DFT results

crystal & symmetry & theory & largest on-site spin moment [μB] \\
\hline
BaZnMnO$_{4}$ & Fmm2 & HSE06 & 2.879 \\
gadolinium oxide (Gd$_{2}$O$_{3}$) & P6$_{3}$/mmc & BEEF-vdW & 6.755 \\